Compound, Symmetry, System, expt., Theory, Remark, Result
KRbO, No. 129, -, -, revPBE+D3(BJ), doubtful, harmonic average of the effective mass of holes over crystal directions 3.817 m_0
Ga3AlAs4, Pmm2, -1% biaxial strain in the (100) plane, -, DFT-PBE, -, harmonic average of the effective mass of holes over crystal directions 0.099 m_0; strain energy per atom 2.138 meV atom⁻¹; mean biaxial stress (tension positive) -1.419 GPa
Li2TaNbO6, R-3, -, -, DFT (LDA), -, harmonic average of the effective mass of holes over crystal directions 1.652 m_0
CdRbBr₃, No. 221, -, -, DFT-PBEsol, doubtful, harmonic average of the effective mass of holes over crystal directions 1.201 m_0
NaCsF₂, No. 123, -, -, mBJ, doubtful, harmonic average of the effective mass of holes over crystal directions 1.630 m_0
scheelite NbLaO₄, -, "+1.5% biaxial strain in the (001) plane, other dimensions held", -, DFT-PBE, doubtful, harmonic average of the effective mass of holes over crystal directions 2.391 m_0
HfWO5, I4mm, -, -, vdW-DF-cx, doubtful, harmonic average of the effective mass of holes over crystal directions 1.599 m_0
Al₄YBN₆, No. 156, -, -, GLLB-SC, -, harmonic average of the effective mass of holes over crystal directions 0.977 m_0
defect chalcopyrite Ga₂CdSe₄, -, +1.5% biaxial strain in the (110) plane, -, PBE+D3, -, harmonic average of the effective mass of holes over crystal directions 0.328 m_0
Sn₃SiO₈, No. 3, +1% uniaxial strain along [100], -, DFT-PBEsol, doubtful, harmonic average of the effective mass of holes over crystal directions 2.236 m_0
Ge₂Ta₂O₇, No. 227, -, -, DFT-PBE, doubtful, harmonic average of the effective mass of holes over crystal directions 2.471 m_0
15R-SiC, -, -0.75% biaxial strain in the (0001) plane, unstrained SiC (phase not stated): hole mass = 1 m_e, BLYP, -, harmonic average of the effective mass of holes over crystal directions 0.754 m_0
BaAg2O2, I41/amd, +0.5% biaxial strain in the (110) plane, -, PW91, doubtful: the differences between the cells may be largely numerical noise or rounding, harmonic average of the effective mass of holes over crystal directions 0.688 m_0
BiZrBaNaO₆, No. 129, -, -, DFT (r2SCAN), doubtful, harmonic average of the effective mass of holes over crystal directions 1.446 m_0
Pb₂Cs₂Br₃I₃, No. 25, on the lattice of Cs2Pb2Cl3I3, -, DFT-PBE, -, harmonic average of the effective mass of holes over crystal directions 0.173 m_0
TiZrPb₂O₆, No. 160, "+1% biaxial strain in the (0001) plane, other dimensions held", -, DFT-PBE, -, harmonic average of the effective mass of holes over crystal directions 0.734 m_0; strain energy per atom 2.551 meV atom⁻¹; mean biaxial stress (tension positive) 2.878 GPa
anatase-type SnO₂, No. 141, -, -, DFT-PBE, doubtful, harmonic average of the effective mass of holes over crystal directions 3.307 m_0
V₄AgLuO₁₂, No. 2, -, -, DFT-PBEsol, doubtful, harmonic average of the effective mass of holes over crystal directions 6.849 m_0
GeSiO₄, No. 5, +1.6% biaxial strain in the (001) plane, -, DFT-PBE, doubtful, harmonic average of the effective mass of holes over crystal directions 3.321 m_0
AlGaIn₂O₆, No. 146, -, -, DFT-PBE, doubtful, harmonic average of the effective mass of holes over crystal directions 1.760 m_0
ZrHfO₄, No. 123, at 8 GPa, -, mBJ, doubtful, harmonic average of the effective mass of holes over crystal directions 0.770 m_0
Sr2GeMnO6, P-3m1, at 6 GPa, -, DFT (r2SCAN), not the ground state, harmonic average of the effective mass of holes over crystal directions 1.509 m_0; maximum site-projected spin moment 2.460 μ_B
MgZn3O4, Pmm2, "+1.6% uniaxial strain along [100], other dimensions held", -, DFT-PBEsol, doubtful, harmonic average of the effective mass of holes over crystal directions 0.601 m_0
Zr₂SrBaO₆, No. 25, -1.5% biaxial strain in the (001) plane, -, DFT-PBE, doubtful, harmonic average of the effective mass of holes over crystal directions 2.064 m_0
VNbO₅, No. 8, -2.4% biaxial strain in the (001) plane, -, DFT-PBE, doubtful, harmonic average of the effective mass of holes over crystal directions 2.153 m_0
trigonal Se, P3221, -0.75% uniaxial strain along [11-20], "unstrained Se (trigonal, P3121): hole mass = 1.4 m_e (density-of-states)", r²SCAN+rVV10, doubtful: it relaxed to a cell whose proportions differ from the given one's by over 8%, harmonic average of the effective mass of holes over crystal directions 0.371 m_0; strain energy per atom 0.083 meV atom⁻¹; uniaxial normal stress (compression negative) -0.093 GPa
Pb₇S₂Se₅, No. 166, -, -, DFT-PBE, doubtful, harmonic average of the effective mass of holes over crystal directions 0.137 m_0
Hf2ZrGeO8, Cm, -, -, DFT (LDA), doubtful, harmonic average of the effective mass of holes over crystal directions 4.897 m_0
Ba3Sn2As4, P21/c, +1.2% uniaxial strain along [001], -, DFT (LDA), -, harmonic average of the effective mass of holes over crystal directions 1.128 m_0; strain energy per atom 0.683 meV atom⁻¹; uniaxial normal stress (compression negative) 0.599 GPa
cubic SnBaO₃, No. 221, -1.5% uniaxial strain along [001], -, revPBE, doubtful, harmonic average of the effective mass of holes over crystal directions 1.044 m_0
HfSr₃F₁₀, No. 47, -, -, DFT-PBE, doubtful, harmonic average of the effective mass of holes over crystal directions 3.129 m_0
SnGe3SSe3, Pm, -1.5% uniaxial strain along [001], -, rev-vdW-DF2, -, harmonic average of the effective mass of holes over crystal directions 0.320 m_0; strain energy per atom 0.960 meV atom⁻¹; uniaxial normal stress (compression negative) -0.821 GPa